Compound & Symmetry & Theory & Cohesive energy with SOC [eV per atom] \\
\hline
Sc$_{6}$WO$_{12}$ & #148 & r2SCAN & 7.02 \\
IrTaO$_{4}$ & #109 & r2SCAN & 6.28 \\